Calculated properties

With HSE06 on r2SCAN geometries, we obtain for a Ga atom (bonded to 4 O; 3.87 Å from the defect) at an O vacancy holding one H (charge +1; as H on metal; the missing O was bonded to 1 In, 1 Ga and 1 Zn; nearest metals Zn at 1.9 Å, In at 2.1 Å, Ga at 2.7 Å, Zn at 3.4 Å and Zn at 3.4 Å) in low-density a-InGaZnO4 model with ρ = 5.53 g·cm⁻³ (remark: such values missed their lab check; a learned potential made the glass; includes a lasting rearrangement of the glass) a ⁷¹Ga quadrupole coupling constant (C_Q) of 17.3 MHz.